Q: What does r2SCAN+rVV10 give for few-layer WSe2 (N = 4, stacking order AbA BcB AbA BcB) (sites lettered from the bottom, anions in capitals, in an applied vertical field D/ε0, positive upward, atoms held fixed, steps are vacuum above minus below, without the applied field's own drop) (remark: not checked against measurements)?
A: The potential step at an applied field of 2 V/nm is 4392.1 mV.